Computed values

non-crystalline In-Ga oxide of metal composition In:Ga = 3:1, O atom (bonded to 2 In and 1 Ga; 3.91 Å from the defect) at an O vacancy (charge 0; the missing O was bonded to 2 In and 1 Ga; nearest metals In at 1.6 Å, Ga at 1.6 Å, In at 2.3 Å, In at 3.2 Å and Ga at 3.5 Å) by HSE06 on r2SCAN geometries (remark: such values missed their lab check; a learned potential made the glass) -> quadrupole coupling C_Q of ¹⁷O 6.07 MHz